1. CaNa4CS (P-6m2), S-site P (P_S), substitution level 1/4: LAK DOS within ~0.4 eV of EF 0.222 states/eV per atom
2. cadmium germanium phosphide (CdGeP2) (R3m), Ge-site Al (Al_Ge), substitution level 1/7: DFT-LDA DOS within ~0.4 eV of EF 0.247 states/eV per atom
3. 1T-titanium diselenide, Ti-site In (In_Ti), substitution level 1/9: PBE+D3(BJ) DOS within ~0.4 eV of EF 0.350 states/eV per atom
4. NiPtCoFe (Pmmm): DFT (PBEsol) DOS within ~0.4 eV of EF 0.846 states/eV per atom, spin polarisation in the vicinity of the Fermi level -38.54 %, maximum atom-resolved spin moment 2.847 μB
5. ordered Zr0.5Ti0.5Si2 (C2/m): r2SCAN meta-GGA DOS within ~0.4 eV of EF 0.278 states/eV per atom
6. Ti3WSe5Te3 (P3m1): rVV10 DOS within ~0.4 eV of EF 0.564 states/eV per atom
7. Zr2CN (P4/mmm), Hf substituting for Zr (next to 6 C), 16.7% Hf: DFT (PBEsol) DOS within ~0.4 eV of EF 0.256 states/eV per atom
8. Pt4NiPdSi3 (Pm): AM05 DOS within ~0.4 eV of EF 0.221 states/eV per atom, formation energy referenced to the Amm2 phases of Pt4Pd2Si3 and Pt4Ni2Si3 -5.739 meV atom⁻¹